Simulation summary

Compound  Case  Theory  Mo 3d5/2 XPS peak position on a Fermi-referenced binding-energy scale calibrated with one measured line [eV]  Mo 3d5/2 BE shift from the substrate signal [eV]  Mo 3d5/2 core-level shift excluding final-state screening, relative to the same line of the substrate [eV]  Relaxation contribution to the Mo 3d5/2 chemical shift with respect to the substrate peak [eV]
Mo(110) slab with a p(2×1) array of O adatoms in threefold-coordinated hollows (½ monolayer)  surface Mo atom (bonded to O and 9 Mo, and to N of the adsorbate; 1.1 Å below the adsorbate-free surface's top heavy atom) beside adsorbed atomic N, areal coverage of 0.89 per square nanometer  r²SCAN ΔSCF on r²SCAN+rVV10 geometries  228.03  0.14  0.20  -0.06